DFT results

* BiAg₅F₈ [C2/m, monoclinic]: DFT-PBEsol electron band mass 1.57 m_e